Calculated properties

With ωB97M-V/SMD//B3LYP-D4 with no outer waters and a literature proton hydration energy, we obtain for the acid–base equilibrium [MoCl(H2O)5]²⁺ ⇌ H⁺ + [MoCl(OH)(H2O)4]⁺ in aqueous medium (remark: this method missed its lab check; the method's mean absolute error on like measurements is 4.1 log units) an acid dissociation constant (pKa) at 25 °C of -1.0 and a standard Gibbs free energy of reaction at 25 °C of -5.9 kJ mol⁻¹. With LAK on r2SCAN geometries, we obtain for an O atom (neighbours Ga at 1.86 Å (which has 3 O), Ga at 1.89 Å (4 O), Zn at 2.02 Å (4 O); 3.23 Å from the defect) at an O vacancy holding one H (charge 0; as H on metal; the missing O was bonded to 2 Ga and 1 Zn; nearest metals Zn at 1.8 Å, Ga at 1.9 Å, Ga at 2.1 Å, Zn at 3.4 Å and Ga at 3.5 Å) in amorphous gallium zinc oxide with an atomic Ga:Zn ratio of 1:1 (remark: a learned potential made the glass; this form is never the stable one in HSE06) a s contribution to the local spin moment in the PAW sphere of 0.005 electrons and a spin-up minus spin-down p occupancy of the atom's PAW sphere of 0.048 electrons. Calculations on the gas-phase ligand-exchange reaction Rh(CH2CHCH2)3 + SiH2Cl2 → RhH(CH2CHCH2)2 + SiHCl2CH2CHCH2 with ωB97M-V//ωB97X-D3(BJ) (remark: not checked against measurements; part of the path wasn't followed, so the barrier may be higher) yield an activation enthalpy ΔH‡ at 298 K for the singlet pathway from isolated reactants of 73.6 kJ mol⁻¹. With r2SCAN+rVV10//rev-vdW-DF2, we obtain for acac ligand fragmentation (acac* → CH3C(O)CHC(CH2)O* + H*) on Mo(111) (acac: acetylacetonate) (remark: the same calculation in rev-vdW-DF2 missed its lab check) a forward activation barrier from the adsorbed reactant of 0.35 eV. Calculations on the gas-phase reaction (CH3)3CNH2 → CH3C(CH3)CH3 + NH2 with a collision-limit estimate on ωB97M(2)//PBE0-D3(BJ) with Lindemann falloff (remark: not checked against measurements) yield an upper bound on the rate constant as log10(k/s⁻¹), 300 °C, 100 Pa N2 of -13.6. Calculations on (cyclopentadienyl)tris(dimethylamido)hafnium adsorbed on a full inhibitor layer of methanesulfonic acid (bound by MeSO3H + OH* → CH3SO3* + H2O; 3.4 per nm²) on a-SiO2 with a surface OH coverage of 4.1 per nm² (1.45 nm² supercell) with ωB97M-V//r2SCAN+rVV10 (remark: not checked against measurements; one patch of a glass that a learned potential made; the slab has a lower form) yield a molecular ΔE_ads (negative for binding) of -0.85 eV. With HSE06 on r2SCAN geometries, we obtain for an O atom (bonded to 1 In, 1 Ga and 2 Zn; 2.80 Å from the defect) at an O vacancy (charge 0; the missing O was bonded to 1 In, 1 Ga and 2 Zn; nearest metals Zn at 1.7 Å, Ga at 1.8 Å, Zn at 2.3 Å, In at 2.4 Å and Zn at 2.9 Å) in a-InGaZnO4 model prepared by cooling at 3 K/ps (remark: such values missed their lab check; a learned potential made the glass) a ¹⁷O QCC (C_Q) of -1.83 MHz. Calculations on gaseous SF5Br (name: bromopentafluorosulfur) with B2GP-PLYP-D3(BJ)//ωB97X-D3(BJ) (remark: not checked against measurements) yield a vertical ionization potential of 11.65 eV, a vertical EA of 1.28 eV, an electron affinity (adiabatic) of 2.95 eV and a vertical photodetachment energy of the anion of 4.30 eV. Calculations on the reaction Si3H8(g) → SiH(SiH3)2* + H* (dissociative adsorption) at neighbouring atoms of two dimers in one row (bare Si and bare Si) on clean Si(001)-2×1 (2.36 nm² cell) with rev-vdW-DF2//r2SCAN+rVV10 (remark: r2SCAN+rVV10 missed its lab check on barriers; a barrierless path may exist; a state with two lone dangling bonds may have a lower, spin-polarized form) yield an activation energy from the adsorbed state of 0.39 eV, an apparent barrier referenced to separated reactants of -0.34 eV, a backward reaction barrier of 1.84 eV and an overall energy barrier (largest rise from any state to a later one) of 0.39 eV. With r2SCAN + harmonic transition-state theory, we obtain for an O vacancy near the interface of amorphous HfO2 on amorphous InGa3Zn2O8 (1.0 Å into the amorphous HfO2 from interface 1, total charge +1, reaction: H in the O vacancy → the vacancy + H on a nearby anion) (remark: one path at one site in one model; the products have a lower arrangement; only H's modes are counted; no tunnelling; not checked against measurements) a kinetic isotope effect on the reverse rate constant, k_H/k_D, at 125 °C of 4.6 and a kinetic isotope effect on the reverse rate constant, k_H/k_D, at 400 °C of 2.6. With PBE0-D3(BJ), we obtain for the gas-phase reaction GeH2(OMe2) → GeH2 + Me2O an interatomic distance from germanium to the oxygen atom of the leaving ligand in the reactant of 2.166 Å, a sum of Wiberg-Mayer bond orders to the leaving ligand of 0.37, a relaxed force constant of the breaking bond of 66 N/m, a Q_Bader(L), L = leaving ligand, reactant geometry of 0.05 e and an electronic dissociation energy to unrelaxed fragments of 82 kJ mol⁻¹. Calculations on a pair of neutral Tc and Sn atoms in vacuum (lowest electronic state found, unrestricted calculation) with scalar-relativistic r2SCAN yield an expectation value of the S² operator with the atoms 1.4 Å apart of 0.75, an expectation value of the S² operator with the atoms 1.5 Å apart of 3.78, an expectation value of the S² operator with the atoms 1.6 Å apart of 3.78, an expectation value of the S² operator with the atoms 1.8 Å apart of 3.84, an expectation value of the S² operator with the atoms 2 Å apart of 3.93 and an expectation value of the S² operator with the atoms 2.2 Å apart of 4.16. With LAK, we obtain for Ru12Sc2P7 (P-6) (r2SCAN-optimized geometry) a specific Sharvin conductance, (0001) plane of 0.408 ×10¹⁵ S/m², a specific Sharvin conductance, (10-10) plane of 0.181 ×10¹⁵ S/m², a specific Sharvin conductance, (11-20) plane of 0.182 ×10¹⁵ S/m² and a specific Sharvin conductance, (10-11) plane of 0.379 ×10¹⁵ S/m². With RPBE//r2SCAN+rVV10, we obtain for the reaction SiH4(g) → SiH3* + H* (dissociative adsorption; SiH3 goes to the As atom and H to the Ga atom) at the two atoms of one dimer (bare Ga and bare As) on (001)-oriented GaAs with a clean c(4×4)α surface (middle dimer in its block, cell area 1.28 nm²) (remark: not checked against measurements) a pre-reaction adsorption energy, negative when bound of 0.13 eV and an E_rxn (product vs. separated reactants) of 0.08 eV. Calculations on the reaction SnH3* → SnH* + H2(g) (elimination from an adsorbed fragment; the group's H leaves with one of its own H atoms) at the two atoms of one dimer (Ge-SnH3 and Ge-H) on otherwise H-terminated Ge(001)-(2×1) (2.56 nm² surface cell) with transition-state theory on r2SCAN+rVV10 (remark: not checked against measurements; a higher saddle may lie on the way; a lower path may exist; the surface rearranged as it relaxed) yield a log10[k(300 °C)/s⁻¹] of 1.3, a log10[k(400 °C)/s⁻¹] of 3.1 and a log10[k(500 °C)/s⁻¹] of 4.3. Calculations on the perfect 60° dislocation in SiC (F-43m) (Burgers vector 1/2⟨110⟩, line along ⟨110⟩, glide plane (111), core structure: Si core: glide set, with a 5/7 ring and its core atoms paired along the line; C core: glide set, with a 5/7 ring and a single period, dipole array with cores 15 Å apart) with HSE06 on r2SCAN geometries (remark: this method missed its lab check) yield a highest occupied level relative to the bulk VBM, over both cores (bulk band gap 2.23 eV) of 1.04 eV and an energy of the lowest empty state with respect to the top of the bulk valence band, taken over both cores, at a bulk energy gap of 2.23 eV of 2.08 eV. Calculations on tetragonal P42/nmc Hf0.5Zr0.5O2 with Ce substituting 6.25% of the cations (epitaxially strained to the (001) plane of the polar phase at -3% biaxial strain, in its own lowest-energy orientation, single Hf15Zr15Ce2O64 SQS) with r2SCAN+rVV10 (remark: not checked against measurements) yield a mean electronic dielectric constant of 5.06. Calculations on the second transition state in the aqueous cleavage of the Si-H bond of Si(SiH3)F2-H (a cluster model of silicon) by HF (3 further explicit waters, etchant at 1 mol/L, associative path; at this point: Si-H breaks and H transfer) with B3LYP-D4/C-PCM yield a r(Si–H_leaving) of 1.781 Å and an imag. freq. (abs. value) of 648 cm-1. With LAK on r2SCAN geometries, we obtain for an O atom (bonded to 2 Ga and 2 Zn at 1.84 to 2.37 Å) in amorphous In-Ga-Zn oxide (In:Ga:Zn = 4:2:3) (defect-free, quenched sample 2) (remark: such values missed their lab check; a learned potential made the glass) a ¹⁷O QCC (C_Q) of -2.86 MHz. Calculations on the reaction CHNH2* → CHNH* + H* on Ir(111) with harmonic transition-state theory on rev-vdW-DF2 (remark: this method missed its lab check on barriers) yield a log10 of the forward rate constant in s⁻¹ at 200 °C of 3.4, a log10 of the forward rate constant in s⁻¹ at 300 °C of 5.2, a log10 of the forward rate constant in s⁻¹ at 400 °C of 6.4 and a lg(k_rev/s⁻¹) at 300 °C, site-normalised, unit coverages of 4.2. With transition-state theory on r2SCAN-D4//PBE0-D3(BJ), we obtain for the gas-phase reaction IrHF2 → IrF + HF (remark: not checked against measurements; the saddle lies below the separated products; spin-orbit coupling is treated only roughly) a log10 of the high-pressure-limit rate constant in s⁻¹ at 200 °C of -9.9, a log10 of the high-pressure-limit rate constant in s⁻¹ at 300 °C of -5.4 and a log10 of the high-pressure-limit rate constant in s⁻¹ at 400 °C of -2.2. Calculations on an In atom (bonded to 5 O; 2.52 Å from the defect) at interstitial H (charge +1; as a hydroxyl; nearest metals In at 2.5 Å, In at 2.7 Å, In at 2.7 Å, Zn at 2.8 Å and Zn at 2.9 Å) in amorphous In-Zn oxide (In:Zn = 1:1) with r²SCAN (remark: such values missed their lab check, which had only other elements; a learned potential made the glass; includes a lasting rearrangement of the glass) yield a ¹¹⁵In quadrupolar coupling constant C_Q of 139 MHz and a quadrupole asymmetry parameter η of 0.65. With rev-vdW-DF2, we obtain for a parallel bilayer of PtS2 on HfS2 in AbC CaB stacking (sites lettered from the bottom, anions in capitals, strained to a common lattice) (remark: not checked against measurements; sensitive to the choice of valence shells) an interlayer sliding energy measured from the AbC AbC registry of 92.58 meV per unit cell and a vertical separation between the closest atomic planes of neighboring layers of 3.541 Å. Calculations on a vacancy–H defect pair (V_Zr–H_i) in ZrHfO4 (Pc) (ordered alloy, lowest-energy configuration for each charge state) with r²SCAN (remark: not checked against measurements) yield an algebraically smallest eigenvalue of P_ij, the elastic dipole tensor, in the -3 charge state with E_F at the valence-band edge (positive if the crystal expands) of 1.8 eV, a middle principal elastic dipole moment at charge -3, Fermi level at VBM (sign convention: positive expands the crystal) of 10.5 eV and a largest principal elastic dipole component, q = -3, Fermi level referenced to and set at the VBM (positive sign for lattice dilation) of 14.0 eV. Calculations on the gas-phase dissociation IrO2Cl2⁻ → IrOCl2⁻ + O with ωB97M-V//ωB97X-D3(BJ) (remark: not checked against measurements; unsure, as CCSD(T) disagrees) yield a 0 K dissociation energy of 4.29 eV. Calculations on the gas-phase reaction Ti(OtBu)4 + H2O → Ti(OH)(OtBu)3 + tBuOH with PBE0-D3(BJ) (remark: not checked against measurements; the barrier from the reactants' complex may be much higher) yield a ΔH‡ (298 K), one step, relative to separated reactants of 21.8 kJ mol⁻¹ and a ΔS‡ (298 K, 1 bar), one step, relative to separated reactants of -177 J/(mol K). With r2SCAN ΔSCF on r2SCAN+rVV10 geometries, we obtain for an Al atom (bonded to 3 Cl, and to F of the surface) of intact adsorbed AlCl3 on fluorinated MgO(111), with 13.1 bridging F per nm² (coverage 1.09 per nm²) (remark: not checked against measurements) an Al 2p3/2 binding energy shift relative to Al bonded to 3 Cl in gas-phase AlCl3 of -1.83 eV, an Al 2p3/2 initial-state shift vs. Al bound to 3 Cl in AlCl3(g) of -1.11 eV and a screening contribution to the Al 2p3/2 binding energy shift with respect to Al bound to 3 Cl atoms in gaseous AlCl3 of -0.72 eV. With r²SCAN, we obtain for F replacing O in baddeleyite-type HfO2 (-1 charge state, on the oxygen site with 3 hafnium neighbors between 2.04 and 2.14 Å) (remark: such values missed their lab check) an initial-state ΔE_B(O 1s), defective minus perfect crystal, for a single atom 2.5 Å from the defect centre (lower signed value of 2 site types there) of 0.01 eV, an initial-state ΔE_B(O 1s) w.r.t. perfect crystal (one atom at r = 2.5 Å from defect center, higher-valued of 2 site types at this r) of 0.07 eV, an initial-state ΔE_B(O 1s), defective minus perfect crystal, for a single atom 2.7 Å from the defect centre (lower signed value of 2 site types there) of -0.28 eV, an initial-state ΔE_B(O 1s) w.r.t. perfect crystal (one atom at r = 2.7 Å from defect center, higher-valued of 2 site types at this r) of -0.04 eV, an initial-state ΔE_B(O 1s), defective minus perfect crystal, for a single atom 2.8 Å from the defect centre (lower signed value of 2 site types there) of -0.10 eV and an initial-state ΔE_B(O 1s) w.r.t. perfect crystal (one atom at r = 2.8 Å from defect center, higher-valued of 2 site types at this r) of -0.03 eV. With HSE06-D3(BJ)//r2SCAN+rVV10, we obtain for the etch step (*N)3Si(NH2) + H2O(g) → (*N)2Si(NH2)(OH) + *NH (H2O breaking the Si-N back bond) on non-crystalline Si3N4 with surface concentrations [NH2] = 4.3 nm⁻² and [NH] = 4.3 nm⁻² (at the Si atom initially coordinated to four N atoms at 1.73, 1.73, 1.79 and 1.79 Å, breaking the 1.79 Å bond, 1.16 nm² supercell) (remark: not checked against measurements; its edge-sharing tetrahedra may be unusually reactive; one patch of a glass that a learned potential made; one site of one small amorphous model; the surface is metastable, as it has a lower form) an energy of reaction (infinitely separated reactants to product) of -1.45 eV. With r²SCAN, we obtain for an O atom (bonded to 1 In, 1 Ga and 1 Zn; 1.69 Å from the defect) at interstitial H (charge +1; as a hydroxyl; nearest metals Ga at 2.3 Å, Ga at 2.5 Å, Zn at 2.6 Å, In at 2.7 Å and Zn at 3.2 Å) in amorphous indium gallium zinc oxide with an atomic ratio of In:Ga:Zn = 2:2:1 (remark: such values missed their lab check; a learned potential made the glass) a ¹⁷O QCC (C_Q) of 4.24 MHz and a quadrupole asymmetry parameter η of 0.40. Calculations on a free-standing (001) film of 3 cation layers cut from tetragonal (P42/nmc) ZrO2 (indexed on a 3.6 × 3.6 × 5.2 Å cell, bare) with r2SCAN+rVV10 (remark: not checked against measurements) yield an E_surf (mean of both faces) of 1.60 J/m2, an E_rel (reference: bulk monoclinic P21/c) of 920.6 meV per cation, a parent-crystal ΔE vs. bulk monoclinic (P21/c) of 60.9 meV per cation and an absolute difference in E_vac between the top and bottom surfaces of 0.01 eV. With r2SCAN+rVV10, we obtain for Ni(acac)2 adsorbed on bare NiSi(010), in the setting Pnma, whose b is the shortest axis (coverage 0.44 per nm², intact) (remark: the thin slab distorts; the surface is metastable, as it has a lower form) a shortest C-Ni bond length between adsorbate and surface of 2.16 Å, a shortest C-Si bond length between adsorbate and surface of 1.99 Å, a shortest O-Si bond length between adsorbate and surface of 1.73 Å, a largest C-O bond length change, adsorbed minus free molecule of 0.181 Å, a largest change in carbon-carbon bond length on adsorption of 0.111 Å and a largest Ni-O bond length change, adsorbed minus free molecule of 0.101 Å.